Calculated properties

compound	case	theory	remark	bonded N–O distance [Å]	shortest adsorbate–surface N–Al distance [Å]	maximum N–Al bond distance to the substrate [Å]	Δz above the uppermost heavy atom of the adsorbate-free surface [Å]
adsorbate-free Al (111) facet	N atom (bonded to O, and to 3 Al of the surface) of intact adsorbed NO, θ = 0.91 nm⁻²	r²SCAN+rVV10	at best metastable, as a reacted form is lower	1.46	1.86	2.07	1.0